According to r2SCAN meta-GGA, Si3Ge2C [Pm, #6] (remark: doubtful: it includes the strain energy of another functional's geometry) has an excess enthalpy over a mechanical mixture of Pm SiGe and Pm SiC of 145.8 meV/atom.
According to PET-MAD-S 1.6 (machine-learned potential), Si8GeC7 [Pm, #6] (remark: doubtful: the cell and its end members may not have kept one structure) has an excess enthalpy over a mechanical mixture of Pm SiGe and Pm SiC of 25.02 meV/atom.